DFT results

Ta4Mo2C3 (space group P3m1) was studied in v2-sregTM, where its density of states within about 0.2 eV of the Fermi level equals 0.344 states/eV per atom.

In2BiSe (space group P4/mmm) was studied in r2SCAN+SOC, where its density of states within about 0.2 eV of the Fermi level equals 0.368 states/eV per atom and its mean Fermi velocity equals 8.528 10⁵ m/s.